First-principles data

Crystal  Case  Method  Remark  Result
gas-phase reaction Os(CO)3 → Os(CO)2 + CO  -  a collision-limit estimate on r²SCAN-D4//PBE0-D3(BJ)  not checked against measurements; spin-orbit coupling is treated only roughly; a ground state's spin is unsure  log10 of an upper bound on the high-pressure rate constant in s⁻¹ (200 °C) -11.4; log10 of an upper bound on the high-pressure rate constant in s⁻¹ (300 °C) -6.5; log10 of an upper bound on the high-pressure rate constant in s⁻¹ (400 °C) -3.1
gas-phase reaction ZnH(OtBu) → ZnH + OtBu  -  a collision-limit estimate on ωB97M(2)//PBE0-D3(BJ)  not checked against measurements  log10 of an upper bound on the high-pressure rate constant in s⁻¹ (200 °C) -24.4; log10 of an upper bound on the high-pressure rate constant in s⁻¹ (300 °C) -17.0; log10 of an upper bound on the high-pressure rate constant in s⁻¹ (400 °C) -11.8
gas-phase reaction Cr(CO)5 → Cr(CO)4 + CO  -  a collision-limit estimate on r²SCAN-D4//PBE0-D3(BJ)  not checked against measurements  log10 of an upper bound on the high-pressure rate constant in s⁻¹ (200 °C) -1.6; log10 of an upper bound on the high-pressure rate constant in s⁻¹ (300 °C) 1.9; log10 of an upper bound on the high-pressure rate constant in s⁻¹ (400 °C) 4.3
the gas-phase reaction BiH2(tBu) → BiH2 + tBu  -  a collision-limit estimate on PBE0-D3(BJ)  not checked against measurements  log10 of an upper bound on the high-pressure rate constant in s⁻¹ (200 °C) 1.1; log10 of an upper bound on the high-pressure rate constant in s⁻¹ (300 °C) 4.2; log10 of an upper bound on the high-pressure rate constant in s⁻¹ (400 °C) 6.3
gas-phase reaction MnCp(CO)2(N2) → MnCp(CO)(N2) + CO  -  a collision-limit estimate on CCSD(T)//PBE0-D3(BJ)  not checked against measurements  log10 of an upper bound on the high-pressure rate constant in s⁻¹ (200 °C) -2.6; log10 of an upper bound on the high-pressure rate constant in s⁻¹ (300 °C) 1.1; log10 of an upper bound on the high-pressure rate constant in s⁻¹ (400 °C) 3.8
gas-phase reaction NbCl5(AsH3) → NbCl5 + AsH3  -  a collision-limit estimate on ωB97M-V//PBE0-D3(BJ)  not checked against measurements; at the collision or kT/h limit  log10 of an upper bound on the high-pressure rate constant in s⁻¹ (200 °C) 13.0
gas-phase reaction BMe2(SiCl3) → BMe2 + SiCl3  -  a collision-limit estimate on CCSD(T)//PBE0-D3(BJ)  not checked against measurements  log10 of an upper bound on the high-pressure rate constant in s⁻¹ (200 °C) -22.5; log10 of an upper bound on the high-pressure rate constant in s⁻¹ (300 °C) -15.2; log10 of an upper bound on the high-pressure rate constant in s⁻¹ (400 °C) -10.2
the gas-phase reaction Ti(vinyl)(OMe)3 → Ti(OMe)3 + vinyl  -  a collision-limit estimate on r²SCAN-D4//PBE0-D3(BJ)  not checked against measurements  log10 of an upper bound on the high-pressure rate constant in s⁻¹ (200 °C) -9.4; log10 of an upper bound on the high-pressure rate constant in s⁻¹ (300 °C) -4.1; log10 of an upper bound on the high-pressure rate constant in s⁻¹ (400 °C) -0.4
gas-phase reaction SiMe3(SiMe3) → SiMe3 + SiMe3  -  a collision-limit estimate on ωB97M-V//PBE0-D3(BJ)  not checked against measurements  log10 of an upper bound on the high-pressure rate constant in s⁻¹ (200 °C) -17.9; log10 of an upper bound on the high-pressure rate constant in s⁻¹ (300 °C) -11.4; log10 of an upper bound on the high-pressure rate constant in s⁻¹ (400 °C) -6.8
gas-phase reaction TiCpMe3 → TiCpMe2 + Me  -  a collision-limit estimate on ωB97M-V//PBE0-D3(BJ)  not checked against measurements  log10 of an upper bound on the high-pressure rate constant in s⁻¹ (200 °C) -6.6; log10 of an upper bound on the high-pressure rate constant in s⁻¹ (300 °C) -2.4; log10 of an upper bound on the high-pressure rate constant in s⁻¹ (400 °C) 0.6
gas-phase reaction ZrCl4(thf) → ZrCl4 + THF  thf: tetrahydrofuran  a collision-limit estimate on ωB97M-V//PBE0-D3(BJ)  not checked against measurements  log10 of an upper bound on the high-pressure rate constant in s⁻¹ (200 °C) 7.9; log10 of an upper bound on the high-pressure rate constant in s⁻¹ (300 °C) 9.6; log10 of an upper bound on the high-pressure rate constant in s⁻¹ (400 °C) 10.8
gas-phase reaction S(OMe)2 → S(OMe) + OMe  -  a collision-limit estimate on ωB97M(2)//PBE0-D3(BJ)  not checked against measurements  log10 of an upper bound on the high-pressure rate constant in s⁻¹ (200 °C) -10.7; log10 of an upper bound on the high-pressure rate constant in s⁻¹ (300 °C) -5.5; log10 of an upper bound on the high-pressure rate constant in s⁻¹ (400 °C) -1.9